Calculated properties

CuAl₃As₂Se₂ (P4̄m2, No. 115), Cu_Al center, 1d (0, 0, 0.5), growth limit minimizing the defect's ΔHf
functional: r2SCAN with HSE06 band edges
remark: further charges may be stable
formation energy (EF = Eg/2): 0.65 eV

SnVO₄ (Cmmm, No. 65)
functional: r2SCAN+U
energy above the hull (EAH): 27 meV per atom
mass density: 5.91 g cm⁻³
ΔHf (incl. SOC): -2.185 eV/atom

Pd₅Ga₃ (Pbam, No. 55), (010) slab, half a plane of Pd termination above Ga and, on the other side, half a plane of Pd termination above PdGa
functional: r²SCAN
averaged surface energy E_surf: 1.42 J m⁻²
mean tensile surface stress τ (in-plane average): 1.3 N/m

AgCuGa2O4 (P-6m2), interstitial O
functional: HSE
(+/0) defect level above the top of the valence band: 0.81 eV
(+/0) defect level below the bottom of the conduction band: 0.84 eV

AuCu3-type YPd₃, (110) slab, half a plane of Pd termination above YPd
functional: r²SCAN
work function Φ: 4.02 eV

ordered PbZr₀.₂Ti₀.₈O₃ (Cmm2, No. 35), (150) slab, ZrTi₄O₁₀ termination above Pb₅O₅, from the bulk band edges
functional: HSE
electron affinity χ: 2.69 eV

Mg3ZnO4 (P-43m), (110) surface, ending in MgZnO2 over Mg2O2, from the bulk band edges
functional: r²SCAN
electron affinity χ: 2.98 eV

HfZr₂Se₆ (P3̄1m, No. 162)
functional: r2SCAN+rVV10
volume per atom: 25.5 Å³/atom

YSi2 (P6/mmm), (0001) surface, ending in 2 Si over Y
functional: r²SCAN
work function Φ: 4.43 eV
measured: YSi2 (phase not stated): work function = 3.48 eV (thermionic emission)

beta-diantimony tetroxide, V_O center, 8f site at (0.19, 0.45, 0.68), most favorable growth conditions for the defect
functional: r2SCAN with HSE06 band edges
formation energy at the VBM for charge state +2: -1.54 eV
formation energy at the VBM for charge state +1: 0.21 eV
formation energy at the VBM for charge state 0: 1.65 eV
formation energy at the VBM for charge state -1: 4.14 eV
formation energy at the VBM for charge state -2: 6.76 eV

Te₂O₃F₂ (P1̄, No. 2), (011̄) slab, O termination above TeF, from the bulk band edges
functional: r2SCAN+rVV10
ionization potential (IP): 7.03 eV

β-selenium dioxide, (100) slab, half a plane of SeO termination above O, from the bulk band edges
functional: HSE
electron affinity χ: 2.82 eV